Simulation summary

tetragonal Ru2Ni7PtPd2 (I4mm) by DFT (PBEsol) → volumetric mass density 11.74 g/cm3, nearest-neighbor distance averaged over all atoms 2.515 Å, cell parameter a 3.676 Å, c-axis length 21.36 Å, mean Pt–neighbor distance (12 nearest neighbors) 2.597 Å, mean Ni–neighbor distance (12 nearest neighbors) 2.558 Å
SmS2 (P21/c) by DFT (PBEsol) → volumetric mass density 5.873 g/cm3, nearest-neighbor distance averaged over all atoms 2.554 Å, cell parameter a 7.977 Å, lattice constant b 3.924 Å, c-axis length 7.750 Å, β (conventional cell) 90.16 degrees [measured: SmS2 (cubic): density = 5.66 g/cm³]
triclinic ordered BaGaAlSe2.5S1.5 (P1) by DFT (r2SCAN) → volumetric mass density 4.056 g/cm3, nearest-neighbor distance averaged over all atoms 2.468 Å, cell parameter a 6.117 Å, lattice constant b 8.006 Å, c-axis length 8.018 Å, mean S–neighbor distance (2 nearest neighbors) 2.282 Å
hexagonal Ti4Cu3 (P6/mmm) by DFT (r2SCAN) → volumetric mass density 6.290 g/cm3, nearest-neighbor distance averaged over all atoms 2.519 Å, cell parameter a 4.886 Å, c-axis length 4.878 Å, mean Ti–neighbor distance (14 nearest neighbors) 2.870 Å
monoclinic ordered Na0.5Li0.5Ta0.75Nb0.25Te2 (Cm) by DFT (r2SCAN) → volumetric mass density 7.420 g/cm3, nearest-neighbor distance averaged over all atoms 2.862 Å, cell parameter a 31.51 Å, lattice constant b 3.794 Å, c-axis length 6.570 Å, β (conventional cell) 102.0 degrees
cubic Hf3UN4 (Pm-3m) by DFT (PBEsol) → volumetric mass density 14.32 g/cm3, nearest-neighbor distance averaged over all atoms 2.291 Å, cell parameter a 4.582 Å, mean U–neighbor distance (6 nearest neighbors) 2.291 Å, mean Hf–neighbor distance (6 nearest neighbors) 2.291 Å
monoclinic AgAuC2N2S2 (Cc) by DFT (r2SCAN) → volumetric mass density 4.633 g/cm3, nearest-neighbor distance averaged over all atoms 1.506 Å, cell parameter a 8.666 Å, lattice constant b 8.575 Å, c-axis length 8.199 Å, β (conventional cell) 97.83 degrees
monoclinic Zr5Se2S2 (C2/m) by DFT (r2SCAN) → volumetric mass density 5.880 g/cm3, nearest-neighbor distance averaged over all atoms 2.685 Å, cell parameter a 14.56 Å, lattice constant b 3.614 Å, c-axis length 9.966 Å, β (conventional cell) 133.1 degrees